| formula | space group | method | remark | heat of formation [eV/atom] |
|---|---|---|---|---|
| YLuN2 | P-3m1 | DFT (r2SCAN) | - | -2.06 |
| rhombohedral ordered SnPbS0.5Se0.5Te | No. 160 | WC | doubtful: it includes the strain energy of another functional's geometry | -0.45 |
| TlCuBrI | P3m1, #156 | PET-OMat-S (machine-learned potential) | - | -0.54 |
| Sn$_2$S$_3$Te | P3m1, #156 | DFT (LDA) | - | -0.36 |